{"formula": "La₃RhPt₂Sn₃", "sg": "P31m", "case": "neutral tin vacancy, 27-atom supercell, referenced to the pure elements", "xc": "hybrid DFT (HSE06)", "remark": "doubtful: it includes the strain energy of another functional's geometry", "formation energy [eV]": 2.66}
{"formula": "MgPt₆Sn", "sg": "P4/mmm", "case": "neutral magnesium vacancy, 32-atom supercell, referenced to the pure elements", "xc": "hybrid DFT (HSE06)", "remark": "doubtful: it includes the strain energy of another functional's geometry", "formation energy [eV]": 3.99}
{"formula": "Hf₂TaPt₉", "sg": "P4/mmm", "case": "neutral platinum vacancy (site 2 of 4), 24-atom supercell, referenced to the pure elements", "xc": "DFT (r2SCAN)", "formation energy [eV]": 1.91}
{"formula": "Hf₄TiS₁₀", "sg": "P3̄m1", "case": "neutral sulfur self-interstitial, 45-atom supercell, referenced to the pure elements", "xc": "r2SCAN+D3(BJ)-ATM", "formation energy [eV]": 1.53}